First-principles data

Q: What does HSE give for the (010) surface plane of Ga5P4Sb (space group Cm) (d_slab = 3.9 Å)?
A: The surface formation energy is 0.6 J/m^2.

Q: What does GGA-PBEsol give for the (11-20) surface plane of Ba2Pt6GeAs (space group R-3m) (d_slab = 10.0 Å)?
A: The surface formation energy is 1.0 J/m^2.